Simulation summary

Substitutional Ge on the Al sublattice at an anti-phase boundary on (111) in Al3Sc (space group Pm-3m) (displacement vector 1/2[1-10]) was studied in r2SCAN (VASP), where its Bader charge of Ge (on the site nearest the fault plane) equals -1.4 e, its shortest Ge-Al distance (on the site nearest the fault plane) equals 2.791 Å, its displacement of Ge off its site (on the site nearest the fault plane) equals 0.04 Å, its Bader charge of Ge (far from the fault) equals -1.4 e, its shortest Ge-Sc distance (far from the fault) equals 2.830 Å and its displacement of Ge off its site (far from the fault) equals 0.00 Å.
Within r2SCAN meta-GGA, oxygen-site nitrogen (NO) in rutile GeO2 (space group P4_2/mnm) (defect charge of -1) is found to have a Bader charge of Ge (mean over 3 atoms 1.8 Å from the defect's centre) of 2.50 e, a Bader charge of O (one atom 2.5 Å from the defect's centre) of -1.30 e, a Bader charge of O (mean over 8 atoms 2.7 Å from the defect's centre) of -1.29 e, a Bader charge of O (mean over 2 atoms 2.9 Å from the defect's centre) of -1.30 e and a Bader charge of O (one atom 3.2 Å from the defect's centre) of -1.29 e.
Within r2SCAN meta-GGA, a substitutional aluminum impurity neighboring a substitutional carbon impurity (AlGe–CGe) in diamond-cubic Ge (at the measured lattice, charge -1, atom: Ge with 3 Ge at 2.44 to 2.47 Å and 1 Al at 2.50 Å, 2.5 Å from the defect) is found to have a Bader charge of Ge (ground state) of -0.44 e and a change in the Bader charge of Ge (from the perfect crystal) of -0.44 e.
Ge_i in amorphous SiO2 (q = +1, average of the lowest-energy sites of the cells) was studied in r2SCAN meta-GGA (remark: a learned potential made the glass), where its Bader charge of Ge equals 0.79 e and its net spin moment equals 1 μB.
A Ge atom (bonded to 3 H, and to 2 Ni of the surface) of intact adsorbed GeH4 on clean (010)-oriented NiSi surface (Pnma convention, b shorter than a and c) (adsorbate coverage of 0.89 per nm²) was studied in r2SCAN on r2SCAN+rVV10 geometries (remark: the thin slab distorts; the surface is metastable, as it has a lower form; partly dissociated, with a bond stretched by over 18%; at best metastable, as a reacted form is lower), where its Bader charge of Ge (ground state) equals 1.03 e, its Bader charge of Ge (with the core hole, counting its charge) equals 0.85 e and its adsorbate's gain of Bader electrons with the core hole (which overstates the charge transfer) equals 0.90.
Within r2SCAN meta-GGA, substitutional Ge on the Al site at the [001](110) unstable stacking fault in RuAl (space group Pm-3m) (remark: this method probably overstates the magnetism) is found to have a Bader charge of Ge (on the site nearest the fault plane) of 0.18 e, a distance from Ge to its nearest atom (on the site nearest the fault plane) of 2.407 Å, a Bader charge of Ge (far from the fault) of 0.25 e and a distance from Ge to its nearest atom (far from the fault) of 2.549 Å.
Within r2SCAN on r2SCAN+rVV10 geometries, a Ge atom (in Cl3Ge; bonded to 3 Cl, and to Co of the surface) of reacted GeCl4 (split into Cl3Ge (on Co and Si) and Cl (on Co and Si)) on bare CoSi2(111), ending in a Si-Co-Si trilayer (coverage 0.91 per nm²) (remark: other products may be lower) is found to have a Bader charge of Ge (ground state) of 1.17 e, a Bader charge of Ge (with the core hole, counting its charge) of 1.03 e and an adsorbate's gain of Bader electrons with the core hole (which overstates the charge transfer) of 0.96.
Within r2SCAN (VASP), substitutional Ge solute on the P site at a coherent (111) twin boundary in BP (space group F-43m) (rotational twin, defect charge q = -1) is found to have a Bader charge of Ge (on the site nearest the fault plane) of 0.4 e, a shortest Ge-B distance (on the site nearest the fault plane) of 2.047 Å, a displacement of Ge off its site (on the site nearest the fault plane) of 0.00 Å, a Bader charge of Ge (far from the fault) of 0.4 e, a shortest Ge-B distance (far from the fault) of 2.044 Å and a displacement of Ge off its site (far from the fault) of 0.00 Å.
Within r2SCAN (VASP), Ge_In at the (111) intrinsic stacking fault in InP (space group F-43m) (defect charge of +1) is found to have a Bader charge of Ge (on the site nearest the fault plane) of 0.7 e, a shortest Ge-P distance (on the site nearest the fault plane) of 2.385 Å, a displacement of Ge off its site (on the site nearest the fault plane) of 0.01 Å, a Bader charge of Ge (far from the fault) of 0.7 e, a shortest Ge-P distance (far from the fault) of 2.382 Å and a displacement of Ge off its site (far from the fault) of 0.00 Å.
Within r2SCAN meta-GGA, Rh on Si's site in zinc-blende SiGe (space group F-43m) (an ordered alloy, charge -1, atom: Ge with 3 Si at 2.33 to 2.41 Å and 1 Rh at 2.36 Å, 2.4 Å from the defect) (remark: metastable, as the same atoms form a lower defect) is found to have a Bader charge of Ge (ground state) of -0.24 e and a change in the Bader charge of Ge (from the perfect crystal) of 0.11 e.
Within r2SCAN meta-GGA, nitrogen-site carbon neighboring silicon-site germanium (CN–GeSi) in beta-Si3N4 (charge +1, on the N site with 3 Si at 1.73 Å, atom: Ge with 3 N at 1.82 to 1.83 Å and 1 C at 1.95 Å, part of the defect) is found to have a Bader charge of Ge (ground state) of 2.02 e.
Ge_N at the (0001) I1 stacking fault in InN (space group P6_3mc) (defect charge of -1) was studied in r2SCAN meta-GGA, where its Bader charge of Ge (on the site nearest the fault plane) equals -0.79 e, its distance from Ge to its nearest atom (on the site nearest the fault plane) equals 2.454 Å, its Bader charge of Ge (far from the fault) equals -0.80 e and its distance from Ge to its nearest atom (far from the fault) equals 2.452 Å.
A Ge atom (bonded to 4 O) of gaseous tetramethoxygermane (Ge(OMe)4) (isolated molecule) was studied in r2SCAN on r2SCAN+rVV10 geometries, where its Bader charge of Ge (ground state) equals 2.44 e and its Bader charge of Ge (with the core hole, counting its charge) equals 2.71 e.
Within r2SCAN meta-GGA, nitrogen-site carbon neighboring aluminum-site germanium (CN–GeAl) in wurtzite AlN (space group P6_3mc) (charge 0, atom: Ge with 1 C at 1.85 Å and 3 N at 1.91 to 1.92 Å, part of the defect) is found to have a Bader charge of Ge (ground state) of 1.85 e.
Ge_i in amorphous W2N (initially placed in the largest voids and relaxed, averaged over sites) was studied in r2SCAN meta-GGA (remark: a learned potential made the glass), where its Bader charge of Ge (at the easiest hop's saddle) equals -0.03 e, its Bader volume of Ge (at the easiest hop's saddle) equals 15.8 Å³, its magnetic moment of Ge (at the easiest hop's saddle) equals 0.0 μB and its distance from Ge to its nearest atom (at the easiest hop's saddle) equals 2.30 Å.
Within r2SCAN on r2SCAN+rVV10 geometries, a Ge atom (in GeH3; bonded to 3 H, and to Si of the surface) of reacted GeH4 (split into GeH3 (on Si) and H (on Si)) on bare Si(100), with buckled dimers (p(2×2)) (coverage 0.85 per nm²) (remark: other products may be lower) is found to have a Bader charge of Ge (ground state) of 0.83 e, a Bader charge of Ge (with the core hole, counting its charge) of 0.59 e and an adsorbate's gain of Bader electrons with the core hole (which overstates the charge transfer) of 0.71.